Relaxed structures from a DFT study of interstitial Co in HfZrO4 (P21)

They can include metastable forms and reference structures, such as a clean host or a free molecule. Learned potentials proposed many of the starting structures, and made any amorphous part.

A periodic cell (CoHf16O64Zr16, charge +3), relaxed in r2SCAN with forces of up to 0.27 eV/Å left:
97
Lattice="-0.0046 0 10.5321 10.0993 0 5.2652 -0.0023 10.1551 5.266" pbc="T T T"
O 2.179 0.627 1.97
Zr 1.195 2.506 2.501
Zr 3.872 0.009 2.84
O 2.921 3.249 3.285
O 0.044 1.24 3.632
O 5.26 1.285 3.872
O 0.156 6.375 3.903
O 0.198 3.807 4.067
O 2.817 0.814 4.542
O 2.821 5.889 4.543
O 7.932 0.792 4.561
Hf 3.914 2.553 5.074
Hf 6.242 0.032 5.43
Hf 1.131 5.16 5.413
O 2.242 3.386 5.859
O 7.195 3.345 5.99
O 2.234 8.202 6.105
O 4.898 1.287 6.457
O 4.805 6.351 6.525
O 4.806 3.814 6.7
O 2.215 0.75 7.092
O 7.324 0.852 7.116
O 2.082 5.725 7.235
O 7.2 5.839 7.199
Zr 1.154 2.56 7.371
Zr 6.207 2.584 7.732
Zr 1.158 7.59 7.846
Zr 6.216 7.634 7.792
Zr 3.857 0.052 8.04
Zr 3.82 5.123 8.075
Zr 8.912 5.101 8.077
O 7.885 3.325 8.612
O 2.718 3.118 8.707
O 2.836 8.369 8.713
O 7.886 8.403 8.672
O 0.218 1.355 8.816
O 5.188 1.295 9.136
O 0.145 6.299 9.193
O 5.187 6.365 9.156
O 5.21 3.858 9.305
O 0.262 3.75 9.446
O 0.13 8.829 9.407
O 5.231 8.898 9.387
O 7.816 0.751 9.811
O 2.812 5.842 9.838
O 7.864 5.893 9.842
O 2.739 0.932 9.928
Co 1.418 2.324 9.911
Hf 8.864 2.547 10.281
Hf 4.063 2.585 10.418
Hf 3.866 7.621 10.396
Hf 8.873 7.647 10.396
Hf 6.222 5.112 10.704
Hf 1.214 10.076 10.651
Hf 1.139 5.177 10.77
O 0.267 1.498 11.23
O 2.275 3.328 11.211
O 7.215 3.298 11.214
O 2.211 8.352 11.326
O 7.275 8.454 11.345
O 9.962 1.266 11.499
O 4.878 1.279 11.758
O 4.85 6.37 11.767
O 9.867 6.42 11.78
O 4.881 3.837 11.94
O 9.839 3.859 11.866
O 4.837 8.919 11.973
O 9.959 8.981 12.006
O 7.241 0.769 12.444
O 2.157 5.827 12.48
O 7.194 5.82 12.461
Zr 6.25 2.57 13.01
Zr 6.168 7.633 13.023
Zr 1.17 7.657 13.07
Zr 8.906 0.012 13.305
Zr 8.866 5.124 13.318
Zr 3.851 5.091 13.355
Zr 8.768 10.023 13.394
O 7.959 3.293 13.876
O 7.878 8.269 13.963
O 2.754 8.555 14.075
O 5.212 6.372 14.44
O 5.247 3.839 14.607
O 5.218 8.913 14.605
O 0.126 8.908 14.651
O 7.879 5.791 15.128
Hf 8.782 2.58 15.63
Hf 3.909 7.607 15.655
Hf 8.871 7.581 15.711
Hf 6.186 5.114 16.007
Hf 1.312 9.874 16.019
Hf 6.211 10.138 16.01
O 7.236 8.39 16.562
O 9.884 6.382 17.068
O 9.916 3.823 17.249
O 4.847 8.887 17.232
O 9.929 8.896 17.264

A periodic cell (CoHf16O64Zr16, charge +3, atomic moments summing to 1.9 μB), relaxed in r2SCAN with forces of up to 0.41 eV/Å left:
97
Lattice="-0.0046 0 10.5321 10.0993 0 5.2652 -0.0023 10.1551 5.266" pbc="T T T"
O 2.218 0.852 1.839
Zr 1.166 2.557 2.523
Zr 3.864 0.029 2.763
O 2.865 3.257 3.396
O 5.219 1.274 3.836
O 0.194 1.298 3.852
O 0.205 6.346 3.874
O 0.17 3.818 4.091
O 2.844 0.72 4.534
O 7.905 0.744 4.548
O 2.808 5.869 4.663
Hf 3.858 2.481 5.142
Hf 1.117 5.077 5.483
O 2.205 3.309 5.981
O 7.279 3.285 5.989
O 2.21 8.41 6.002
O 4.872 1.212 6.439
O 9.921 1.301 6.474
O 4.848 6.335 6.464
O 4.891 3.77 6.704
O 2.175 0.718 7.156
O 7.231 0.716 7.163
O 2.128 5.798 7.243
O 7.195 5.778 7.221
Zr 1.18 2.538 7.722
Zr 6.268 2.518 7.725
Zr 1.165 7.645 7.726
Zr 6.231 7.614 7.753
Zr 3.866 5.045 7.978
Zr 8.932 0.034 8.05
Zr 8.917 5.093 8.086
O 2.892 3.212 8.579
O 7.914 3.285 8.647
O 7.944 8.339 8.615
O 2.873 8.352 8.613
O 5.232 1.23 9.069
O 0.185 1.272 9.127
O 5.165 6.345 9.115
O 0.144 6.374 9.144
O 0.147 3.814 9.333
O 0.186 8.909 9.315
O 5.258 8.912 9.307
O 5.188 3.804 9.401
O 2.838 0.666 9.764
O 7.904 0.758 9.812
O 2.738 5.85 9.845
O 7.92 5.857 9.825
Hf 3.902 2.332 10.244
Hf 3.884 7.731 10.313
Hf 8.917 2.535 10.382
Hf 8.946 7.653 10.351
Hf 1.15 0.006 10.697
Hf 0.908 5.139 10.68
Hf 6.331 5.056 10.658
Hf 6.256 10.136 10.684
Hf 1.172 10.153 10.699
O 2.348 3.474 11.124
Co 3.542 4.86 11.127
O 7.23 3.296 11.248
O 7.257 8.341 11.243
O 2.21 8.366 11.251
O 4.701 6.228 11.635
O 4.896 1.262 11.698
O 9.914 1.274 11.719
O 9.867 6.366 11.754
O 4.884 8.804 11.91
O 9.914 8.914 11.914
O 4.797 3.832 12.008
O 9.893 3.814 11.95
O 7.229 0.74 12.445
O 2.17 5.699 12.418
O 7.133 5.788 12.453
Zr 6.234 2.523 13.025
Zr 1.186 7.637 13.015
Zr 6.279 7.636 13.038
Zr 8.925 0.008 13.309
Zr 8.869 5.092 13.322
Zr 3.859 10.093 13.264
Zr 3.837 5.089 13.656
O 7.901 3.266 13.887
O 2.914 8.265 13.873
O 7.927 8.358 13.886
O 5.257 6.366 14.444
O 0.22 8.892 14.574
O 5.25 8.893 14.594
O 5.213 3.802 14.679
O 7.904 5.836 15.104
Hf 8.901 2.509 15.616
Hf 8.909 7.668 15.633
Hf 3.892 7.673 15.676
Hf 6.258 5.079 16.006
Hf 6.261 10.133 15.963
O 7.247 8.366 16.515
O 9.836 6.39 17.043
O 9.949 3.82 17.202
O 4.871 8.885 17.206
O 9.929 8.894 17.19

A periodic cell (CoHf16O64Zr16, charge +1), relaxed in r2SCAN:
97
Lattice="-0.0046 0 10.5321 10.0993 0 5.2652 -0.0023 10.1551 5.266" pbc="T T T"
O 2.198 0.806 1.878
Zr 1.19 2.58 2.472
Zr 3.879 0.048 2.765
O 2.893 3.248 3.372
O 0.222 1.303 3.845
O 5.243 1.287 3.84
O 0.18 6.371 3.883
O 0.214 3.837 4.063
O 7.918 0.752 4.549
O 2.874 0.726 4.554
O 2.826 5.874 4.632
Hf 3.885 2.52 5.124
Hf 1.188 0.015 5.429
Hf 6.259 -0.001 5.42
Hf 1.148 5.097 5.462
O 2.204 3.298 5.959
O 7.277 3.295 5.956
O 2.213 8.403 5.986
O 4.888 1.255 6.446
O 9.934 1.305 6.454
O 4.853 6.36 6.471
O 4.875 3.809 6.66
O 2.18 0.733 7.165
O 7.242 0.698 7.163
O 2.148 5.795 7.22
O 7.195 5.778 7.204
Zr 6.28 2.544 7.699
Zr 1.196 2.56 7.717
Zr 1.185 7.643 7.731
Zr 6.237 7.629 7.738
Zr 8.946 0.04 8.049
Zr 3.877 5.067 8.05
Zr 8.918 5.1 8.077
O 2.936 3.232 8.558
O 8.005 3.229 8.583
O 7.952 8.339 8.599
O 2.889 8.374 8.599
O 5.258 1.24 9.084
O 0.194 1.29 9.114
O 0.14 6.382 9.129
O 5.194 6.361 9.116
O 5.384 3.751 9.248
O 0.179 3.833 9.314
O 0.198 8.915 9.316
O 5.265 8.918 9.304
O 2.854 0.744 9.793
O 7.932 0.743 9.823
O 7.9 5.841 9.812
O 2.728 5.919 9.823
Hf 3.952 2.487 10.261
Hf 8.94 7.643 10.348
Hf 3.882 7.717 10.322
Hf 8.944 2.551 10.353
Hf 1.182 0.022 10.687
Hf 6.252 0.003 10.684
Hf 0.999 5.143 10.686
Hf 6.251 5.052 10.655
O 2.307 3.441 11.149
Co 3.577 4.878 11.136
O 7.266 3.285 11.224
O 7.251 8.348 11.221
O 2.211 8.383 11.245
O 4.891 1.281 11.7
O 9.926 1.291 11.718
O 4.756 6.297 11.65
O 9.886 6.373 11.745
O 9.915 3.828 11.93
O 4.881 8.859 11.915
O 9.926 8.913 11.923
O 4.872 3.822 11.972
O 7.226 0.723 12.444
O 7.165 5.794 12.438
O 2.089 5.784 12.498
Zr 6.247 2.543 12.999
Zr 1.192 7.64 13.01
Zr 6.261 7.629 13.003
Zr 8.934 0.019 13.309
Zr 8.886 5.101 13.31
Zr 3.871 10.141 13.303
Zr 3.839 5.088 13.537
O 7.936 3.26 13.865
O 2.903 8.324 13.883
O 7.93 8.351 13.862
O 5.251 6.373 14.427
O 5.244 3.812 14.638
O 0.204 8.911 14.589
O 5.255 8.896 14.59
O 7.896 5.836 15.086
Hf 8.925 2.538 15.606
Hf 8.912 7.663 15.617
Hf 3.894 7.664 15.656
Hf 6.234 5.096 15.983
O 7.241 8.361 16.496
O 9.83 6.393 17.02
O 9.938 3.83 17.179
O 4.874 8.902 17.195
O 9.925 8.908 17.183

A periodic cell (CoHf16O64Zr16, charge +1, atomic moments summing to 2 μB), relaxed in r2SCAN with forces of up to 0.14 eV/Å left:
97
Lattice="-0.0046 0 10.5321 10.0993 0 5.2652 -0.0023 10.1551 5.266" pbc="T T T"
O 2.176 0.761 1.895
Zr 1.182 2.565 2.466
Zr 3.866 0.03 2.783
O 2.885 3.243 3.38
O 0.192 1.278 3.855
O 5.231 1.274 3.861
O 0.196 6.348 3.858
O 0.188 3.816 4.06
O 2.856 0.729 4.565
O 7.905 0.737 4.559
O 2.828 5.857 4.615
Hf 3.866 2.512 5.132
Hf 1.173 0 5.429
Hf 6.238 0.006 5.436
Hf 1.146 5.082 5.447
O 2.197 3.293 5.973
O 7.25 3.268 5.983
O 2.201 8.377 5.982
O 4.862 1.26 6.466
O 9.903 1.283 6.47
O 4.84 6.348 6.482
O 4.873 3.801 6.705
O 2.158 0.717 7.175
O 7.215 0.716 7.185
O 2.135 5.789 7.19
O 7.194 5.782 7.217
Zr 1.176 2.544 7.727
Zr 6.241 2.541 7.743
Zr 1.187 7.624 7.74
Zr 6.226 7.623 7.748
Zr 3.852 5.078 8.025
Zr 8.922 0.015 8.059
Zr 8.916 5.094 8.074
O 2.884 3.236 8.596
O 7.925 3.27 8.631
O 7.947 8.325 8.606
O 2.886 8.378 8.601
O 0.179 1.269 9.128
O 5.222 1.254 9.106
O 5.187 6.347 9.129
O 0.123 6.358 9.115
O 0.162 3.805 9.313
O 0.189 8.89 9.33
O 5.261 8.904 9.317
O 5.211 3.809 9.385
O 2.699 5.955 9.743
O 2.834 0.688 9.799
O 7.9 0.749 9.824
O 7.911 5.843 9.83
Hf 3.865 2.417 10.314
Hf 3.883 7.688 10.329
Hf 8.932 2.539 10.361
Hf 8.936 7.638 10.359
Hf 1.153 0.001 10.707
Hf 1.004 5.102 10.663
Hf 6.291 5.069 10.704
Co 3.507 4.885 11.123
O 2.196 3.286 11.192
O 7.267 3.291 11.247
O 2.211 8.373 11.248
O 7.259 8.365 11.237
O 4.873 1.261 11.72
O 9.905 1.272 11.724
O 4.85 6.357 11.705
O 9.889 6.358 11.728
O 9.908 3.812 11.929
O 4.873 8.885 11.917
O 9.922 8.894 11.934
O 4.89 3.814 12.006
O 2.172 5.727 12.421
O 7.214 0.71 12.45
O 7.192 5.8 12.463
Zr 6.237 2.529 13.017
Zr 1.193 7.623 12.995
Zr 6.229 7.631 13.001
Zr 8.923 0.004 13.319
Zr 8.887 5.082 13.314
Zr 3.856 10.135 13.298
Zr 3.884 5.073 13.536
O 7.92 3.25 13.884
O 2.907 8.29 13.87
O 7.925 8.337 13.88
O 5.271 6.364 14.454
O 0.205 8.888 14.588
O 5.241 8.896 14.591
O 5.237 3.8 14.668
O 7.906 5.804 15.118
Hf 8.901 2.523 15.625
Hf 8.903 7.635 15.62
Hf 3.882 7.649 15.657
Hf 6.238 5.082 16.003
Hf 6.236 10.143 15.963
O 7.239 8.355 16.506
O 9.868 6.373 17.014
O 9.892 3.821 17.187
O 4.866 8.889 17.201
O 9.924 8.889 17.196

A periodic cell (CoHf16O64Zr16, charge -1), relaxed in r2SCAN with forces of up to 0.10 eV/Å left:
97
Lattice="-0.0046 0 10.5321 10.0993 0 5.2652 -0.0023 10.1551 5.266" pbc="T T T"
O 2.163 0.662 1.908
Zr 1.211 2.607 2.415
Zr 3.859 0.013 2.81
O 3.084 2.96 3.277
O 5.283 1.227 3.882
O 0.193 1.315 3.862
O 0.118 6.427 3.875
O 0.268 3.876 4.012
O 2.814 5.775 4.536
O 2.88 0.686 4.601
O 7.901 0.698 4.572
Hf 3.902 2.498 5.091
Hf 1.161 0.04 5.421
Hf 1.168 5.067 5.572
O 7.202 3.245 5.932
O 2.197 3.266 5.948
O 2.169 8.312 5.951
O 4.816 6.335 6.448
O 4.859 1.239 6.473
O 9.922 1.268 6.455
O 4.859 3.797 6.646
O 7.187 5.796 7.142
O 2.135 0.707 7.198
O 7.212 0.696 7.18
O 2.156 5.794 7.215
Zr 1.177 2.543 7.746
Zr 6.241 2.537 7.705
Zr 6.214 7.613 7.722
Zr 1.168 7.643 7.75
Zr 8.93 0.033 8.048
Zr 8.926 5.075 8.001
Zr 3.871 5.073 8.067
O 2.92 3.21 8.575
O 7.964 3.222 8.591
O 2.886 8.307 8.601
O 7.916 8.33 8.599
O 0.178 1.283 9.127
O 5.239 1.252 9.118
O 5.226 6.327 9.104
O 0.169 6.37 9.142
O 0.215 3.826 9.288
O 5.266 3.794 9.298
O 0.184 8.921 9.313
O 5.217 8.852 9.348
O 2.85 0.732 9.826
O 7.909 0.736 9.836
O 2.835 5.786 9.797
O 7.894 5.81 9.807
Hf 3.897 2.517 10.331
Hf 8.931 2.541 10.338
Hf 3.837 7.577 10.374
Hf 8.911 7.623 10.35
Hf 6.241 5.065 10.673
Hf 6.215 10.115 10.699
Hf 1.149 5.057 10.782
O 7.259 3.241 11.213
O 2.214 3.273 11.179
O 7.231 8.325 11.228
O 2.181 8.435 11.198
O 4.856 1.25 11.72
O 9.889 1.299 11.736
O 4.905 6.323 11.684
O 9.868 6.359 11.773
O 4.888 3.764 11.872
O 9.9 3.806 11.915
O 9.902 8.891 11.927
O 4.85 8.852 11.951
O 2.337 6.058 12.284
O 7.188 0.68 12.448
O 7.203 5.742 12.448
Zr 6.233 2.518 12.986
Zr 6.214 7.579 12.997
Zr 1.15 7.705 12.953
Zr 8.9 0.019 13.335
Zr 3.869 4.942 13.288
Zr 8.916 5.094 13.348
Zr 3.854 10.149 13.323
Co 1.41 5.148 13.605
O 7.952 3.22 13.849
O 7.926 8.334 13.852
O 2.851 8.354 13.893
O 5.194 6.325 14.386
O 5.282 3.785 14.571
O 0.159 8.931 14.592
O 5.224 8.871 14.596
O 7.875 5.823 15.074
Hf 8.911 2.529 15.597
Hf 3.853 7.601 15.603
Hf 8.908 7.641 15.601
Hf 6.198 5.077 15.952
Hf 1.172 10.148 15.972
Hf 6.215 10.138 15.955
O 7.22 8.344 16.477
O 9.876 6.404 16.97
O 9.759 3.756 17.052
O 4.843 8.876 17.197
O 9.869 8.93 17.161

A periodic cell (CoHf16O64Zr16, charge -1, atomic moments summing to 2 μB), relaxed in r2SCAN with forces of up to 0.16 eV/Å left:
97
Lattice="-0.0046 0 10.5321 10.0993 0 5.2652 -0.0023 10.1551 5.266" pbc="T T T"
O 2.175 0.68 1.884
Zr 1.102 2.544 2.377
O 2.891 3.295 3.329
O 5.216 1.264 3.845
O 0.143 1.273 3.85
O 0.252 6.377 3.868
O 0.134 3.803 4.135
O 7.858 0.691 4.532
O 2.828 0.785 4.533
O 2.865 5.79 4.567
Hf 3.864 2.562 5.065
Hf 1.154 0.06 5.404
Hf 1.155 5.061 5.58
O 7.152 3.205 5.902
O 2.186 3.269 5.981
O 2.194 8.332 5.968
O 9.875 1.213 6.425
O 4.816 1.26 6.44
O 4.84 6.341 6.459
O 4.837 3.811 6.639
O 2.128 0.702 7.186
O 7.176 0.672 7.176
O 2.158 5.802 7.223
O 7.213 5.777 7.153
Zr 6.22 2.537 7.698
Zr 6.234 7.594 7.717
Zr 1.17 2.542 7.763
Zr 1.161 7.628 7.764
Zr 3.855 0.009 8.044
Zr 8.905 0 8.038
Zr 8.992 5.037 8.02
Zr 3.867 5.075 8.076
Zr 3.848 10.145 8.057
O 2.916 3.219 8.578
O 7.921 3.202 8.585
O 2.888 8.31 8.61
O 7.943 8.307 8.585
O 0.156 1.256 9.116
O 5.224 1.259 9.108
O 5.234 6.331 9.109
O 0.169 6.366 9.146
O 0.21 3.809 9.303
O 5.257 3.803 9.303
O 0.192 8.905 9.32
O 5.222 8.859 9.34
O 2.837 0.739 9.806
O 7.882 0.709 9.819
O 2.845 5.778 9.827
O 7.934 5.821 9.806
Hf 3.883 2.522 10.33
Hf 8.932 7.608 10.339
Hf 8.892 2.511 10.355
Hf 3.827 7.566 10.38
Hf 6.273 5.071 10.653
Hf 6.183 10.137 10.686
Hf 1.166 5.003 10.84
O 2.186 3.223 11.17
O 7.235 3.258 11.213
O 7.263 8.348 11.213
O 2.2 8.471 11.194
O 4.844 1.257 11.713
O 9.881 1.288 11.732
O 4.96 6.351 11.681
O 9.872 6.355 11.768
O 4.873 3.793 11.885
O 4.86 8.865 11.94
O 9.918 8.869 11.927
O 9.901 3.803 11.964
O 2.418 6.124 12.319
O 7.189 0.696 12.434
O 7.217 5.753 12.45
Zr 1.185 7.725 12.948
Zr 6.223 2.527 12.976
Zr 6.258 7.623 12.975
Zr 8.891 0.002 13.317
Zr 4.019 5.094 13.279
Zr 8.93 5.091 13.361
Co 1.565 4.918 13.664
O 7.931 3.228 13.838
O 7.955 8.305 13.858
O 2.871 8.368 13.9
O 5.268 6.366 14.399
O 5.27 3.811 14.551
O 0.173 8.903 14.58
O 5.238 8.883 14.582
O 7.901 5.8 15.101
Hf 8.881 2.508 15.565
Hf 3.865 7.611 15.618
Hf 8.933 7.613 15.62
Hf 6.226 5.067 15.98
Hf 1.176 10.131 15.963
Hf 6.203 10.134 15.95
O 7.239 8.344 16.478
O 9.666 3.698 17.025
O 9.917 6.387 17.009
O 4.859 8.872 17.192
O 9.891 8.92 17.161

A periodic cell (CoHf16O64Zr16, atomic moments summing to 1.1 μB), relaxed in r2SCAN with forces of up to 0.11 eV/Å left:
97
Lattice="-0.0046 0 10.5321 10.0993 0 5.2652 -0.0023 10.1551 5.266" pbc="T T T"
O 2.179 0.762 1.903
Zr 1.193 2.578 2.45
Zr 3.881 0.058 2.775
O 2.906 3.248 3.363
O 0.216 1.283 3.849
O 5.25 1.294 3.851
O 0.192 6.363 3.864
O 0.222 3.831 4.051
O 2.878 0.741 4.567
O 7.918 0.748 4.551
O 2.838 5.869 4.603
Hf 3.892 2.541 5.12
Hf 1.187 0.016 5.424
Hf 6.254 0.013 5.429
Hf 1.169 5.093 5.451
O 7.265 3.287 5.949
O 2.199 3.284 5.952
O 2.215 8.385 5.98
O 4.883 1.277 6.454
O 9.922 1.291 6.455
O 4.854 6.373 6.495
O 4.865 3.822 6.656
O 2.171 0.729 7.171
O 7.24 0.697 7.171
O 2.157 5.782 7.192
O 7.2 5.788 7.203
Zr 6.272 2.549 7.696
Zr 1.185 2.554 7.711
Zr 1.208 7.618 7.741
Zr 6.233 7.637 7.737
Zr 3.868 0.006 8.053
Zr 8.944 0.02 8.054
Zr 3.876 5.062 8.128
Zr 8.915 5.098 8.077
O 2.919 3.224 8.568
O 8.013 3.223 8.574
O 7.955 8.334 8.597
O 2.896 8.405 8.598
O 5.249 1.25 9.098
O 0.192 1.28 9.114
O 0.117 6.366 9.107
O 5.218 6.378 9.145
O 5.421 3.744 9.231
O 0.182 3.816 9.298
O 0.203 8.895 9.331
O 5.269 8.925 9.31
O 2.683 6.015 9.743
O 2.851 0.74 9.809
O 7.924 0.741 9.825
O 7.9 5.835 9.816
Hf 3.932 2.531 10.282
Hf 8.945 2.55 10.342
Hf 3.891 7.714 10.332
Hf 8.936 7.63 10.353
Hf 1.183 0.013 10.697
Hf 6.24 0.011 10.685
Hf 1.011 5.113 10.667
Hf 6.215 5.068 10.67
Co 3.49 4.922 11.098
O 2.208 3.31 11.201
O 7.281 3.289 11.225
O 7.259 8.364 11.222
O 2.221 8.395 11.25
O 4.881 1.292 11.708
O 9.919 1.285 11.719
O 4.829 6.388 11.726
O 9.898 6.362 11.725
O 4.895 3.829 11.944
O 9.918 3.822 11.918
O 4.882 8.909 11.921
O 9.938 8.894 11.939
O 7.221 0.716 12.445
O 2.134 5.781 12.447
O 7.183 5.801 12.44
Zr 6.251 2.548 12.989
Zr 1.196 7.637 12.999
Zr 6.236 7.638 12.992
Zr 8.932 0.012 13.315
Zr 8.882 5.095 13.296
Zr 3.88 5.084 13.493
O 7.945 3.248 13.862
O 2.905 8.325 13.881
O 7.935 8.341 13.867
O 5.27 6.378 14.448
O 5.263 3.815 14.623
O 0.204 8.902 14.595
O 5.249 8.899 14.592
O 7.898 5.815 15.097
Hf 8.923 2.535 15.61
Hf 8.906 7.643 15.612
Hf 3.895 7.65 15.658
Hf 6.221 5.101 15.994
O 7.242 8.363 16.496
O 9.856 6.386 17.008
O 9.9 3.832 17.169
O 4.876 8.914 17.197
O 9.929 8.903 17.191

A periodic cell (CoHf16O64Zr16, charge +2, atomic moments summing to 1 μB), relaxed in r2SCAN with forces of up to 0.17 eV/Å left:
97
Lattice="-0.0046 0 10.5321 10.0993 0 5.2652 -0.0023 10.1551 5.266" pbc="T T T"
O 2.204 0.821 1.857
Zr 1.178 2.566 2.491
Zr 3.865 0.028 2.771
O 2.87 3.249 3.398
O 0.196 1.294 3.849
O 5.222 1.272 3.846
O 0.199 6.349 3.867
O 0.18 3.819 4.076
O 2.849 0.718 4.546
O 7.903 0.743 4.552
O 2.814 5.865 4.652
Hf 3.86 2.489 5.143
Hf 1.127 5.08 5.469
O 2.198 3.301 5.978
O 7.27 3.28 5.992
O 2.205 8.398 5.992
O 4.869 1.229 6.452
O 9.916 1.295 6.469
O 4.845 6.34 6.469
O 4.884 3.783 6.713
O 2.167 0.716 7.162
O 7.224 0.716 7.171
O 2.127 5.792 7.228
O 7.2 5.784 7.215
Zr 1.177 2.539 7.724
Zr 6.255 2.527 7.74
Zr 1.17 7.638 7.731
Zr 6.229 7.618 7.748
Zr 3.857 5.059 8.009
Zr 8.928 0.029 8.053
Zr 8.92 5.095 8.077
O 2.894 3.214 8.575
O 7.918 3.283 8.641
O 7.944 8.335 8.61
O 2.877 8.356 8.603
O 5.225 1.237 9.085
O 0.179 1.271 9.126
O 5.177 6.343 9.108
O 0.137 6.367 9.131
O 0.152 3.812 9.322
O 0.183 8.903 9.318
O 5.257 8.905 9.31
O 5.202 3.798 9.399
O 2.832 0.682 9.778
O 7.902 0.757 9.814
O 2.733 5.877 9.827
O 7.916 5.852 9.823
Hf 3.875 2.378 10.277
Hf 8.94 7.646 10.35
Hf 3.88 7.703 10.317
Hf 8.925 2.539 10.371
Hf 1.149 0.003 10.697
Hf 0.971 5.122 10.669
Hf 6.315 5.057 10.671
Hf 6.247 10.142 10.69
Hf 1.168 10.153 10.697
O 2.296 3.426 11.145
Co 3.561 4.874 11.167
O 2.208 8.367 11.246
O 7.256 8.35 11.237
O 7.245 3.291 11.25
O 4.765 6.274 11.637
O 4.884 1.262 11.705
O 9.908 1.274 11.719
O 9.876 6.364 11.742
O 9.897 3.814 11.94
O 4.878 8.834 11.914
O 9.915 8.907 11.92
O 4.834 3.827 12.026
O 7.22 0.728 12.448
O 2.172 5.72 12.438
O 7.161 5.794 12.454
Zr 6.23 2.527 13.021
Zr 1.191 7.63 13.004
Zr 6.258 7.627 13.018
Zr 8.921 0.005 13.31
Zr 8.879 5.089 13.321
Zr 3.859 10.111 13.281
Zr 3.851 5.078 13.612
O 7.903 3.264 13.889
O 2.909 8.279 13.874
O 7.92 8.349 13.88
O 5.259 6.363 14.445
O 0.211 8.891 14.579
O 5.247 8.892 14.592
O 5.221 3.796 14.687
O 7.901 5.826 15.106
Hf 8.9 2.518 15.618
Hf 8.907 7.652 15.629
Hf 3.887 7.663 15.668
Hf 6.249 5.078 16.008
Hf 6.248 10.142 15.96
O 7.244 8.364 16.509
O 9.855 6.379 17.026
O 9.931 3.818 17.195
O 4.867 8.887 17.201
O 9.925 8.891 17.191

A periodic cell (CoHf16O64Zr16, charge +2, atomic moments summing to 2.9 μB), relaxed in r2SCAN with forces of up to 0.27 eV/Å left:
97
Lattice="-0.0046 0 10.5321 10.0993 0 5.2652 -0.0023 10.1551 5.266" pbc="T T T"
O 2.15 0.696 1.954
Zr 1.182 2.545 2.542
Zr 3.857 0.019 2.818
O 2.905 3.273 3.338
O 0.149 1.264 3.821
O 5.23 1.293 3.868
O 0.166 6.364 3.872
O 0.194 3.819 4.068
O 2.833 0.781 4.564
O 7.873 0.773 4.555
O 2.831 5.867 4.552
Hf 3.903 2.558 5.081
Hf 6.205 0.015 5.438
Hf 1.143 5.137 5.411
O 2.216 3.34 5.914
O 7.218 3.33 5.974
O 2.203 8.294 6.031
O 9.976 1.296 6.369
O 4.856 1.293 6.472
O 4.817 6.365 6.495
O 4.833 3.824 6.677
O 2.157 0.733 7.153
O 7.227 0.765 7.161
O 2.117 5.754 7.209
O 7.188 5.808 7.199
Zr 1.161 2.561 7.481
Zr 6.225 2.575 7.72
Zr 1.173 7.594 7.798
Zr 6.207 7.637 7.763
Zr 3.85 0.047 8.06
Zr 8.882 0.005 8.068
Zr 3.838 5.106 8.072
Zr 8.908 5.097 8.053
O 7.944 3.259 8.583
O 2.866 8.35 8.645
O 7.91 8.354 8.63
O 2.845 3.189 8.678
O 0.151 1.309 9.032
O 5.217 1.304 9.147
O 5.202 6.369 9.149
O 0.155 6.334 9.171
O 5.284 3.862 9.306
O 0.24 3.788 9.379
O 0.165 8.874 9.353
O 5.224 8.907 9.354
O 7.872 0.751 9.819
O 2.821 5.848 9.828
O 7.891 5.837 9.829
O 2.764 0.835 9.896
Co 1.485 2.334 10.008
Hf 8.88 2.557 10.329
Hf 4.095 2.605 10.395
Hf 3.862 7.635 10.381
Hf 8.882 7.614 10.377
Hf 6.232 5.132 10.717
Hf 1.173 10.131 10.669
Hf 1.141 5.195 10.751
O 7.22 3.293 11.221
O 2.318 3.376 11.299
O 2.182 8.357 11.258
O 7.232 8.388 11.259
O 4.874 1.287 11.746
O 9.909 1.282 11.65
O 4.845 6.377 11.754
O 9.886 6.371 11.751
O 4.897 3.844 11.94
O 9.862 3.842 11.887
O 4.838 8.921 11.962
O 9.91 8.875 11.984
O 7.218 0.743 12.451
O 2.148 5.844 12.466
O 7.208 5.824 12.459
Zr 6.246 2.566 13.02
Zr 1.166 7.665 13.034
Zr 6.207 7.657 13.019
Zr 8.892 0.004 13.315
Zr 3.851 5.111 13.341
Zr 8.887 5.11 13.329
O 7.955 3.278 13.874
O 2.836 8.431 13.943
O 7.909 8.354 13.901
O 5.213 6.381 14.415
O 5.249 3.842 14.599
O 0.145 8.891 14.629
O 5.219 8.927 14.602
O 7.875 5.834 15.101
Hf 8.812 2.538 15.639
Hf 3.886 7.632 15.637
Hf 8.883 7.635 15.648
Hf 6.191 5.125 15.984
Hf 6.23 10.149 15.985
Hf 1.166 9.981 16.054
O 7.228 8.376 16.524
O 9.868 6.39 17.028
O 9.957 3.828 17.213
O 4.847 8.903 17.213
O 9.908 8.909 17.222
